First-principles data

[r2SCAN] Sc2Hf3ZrAl6 (space group Imm2, No. 44): average distance from Hf to its 12 nearest neighbors = 2.984 Å